Simulation summary

With PBEsol, we obtain for rocksalt TiO (100) a γ_surf of 0.8 J/m^2. With r²SCAN, we obtain for B1 Se4 Y5 (310) (space group No. 87) a γ_surf of 0.7 J/m^2. With r²SCAN, we obtain for Mn3 Se6 Si2 (0001) (space group No. 163) (remark: may be polar) a γ_surf of 0.6 J/m^2. Calculations on Ba2 Ga3 Sn1 (012) (space group No. 25) with r²SCAN yield a γ_surf of 0.6 J/m^2. With PBEsol, we obtain for O7 Sb3 V1 (11-3) (space group No. 2) a γ_surf of 0.4 J/m^2. With r²SCAN, we obtain for the (30-31) surface of ThMnCo4 (space group P-6m2) a γ_surf of 2.0 J/m^2. Calculations on Co9 Sc2 Th1 (11-26) (space group No. 166) with r²SCAN yield a γ_surf of 2.0 J/m^2. With r²SCAN, we obtain for Se4 Sn3 Sr1 (110) (space group No. 6) a γ_surf of 0.3 J/m^2.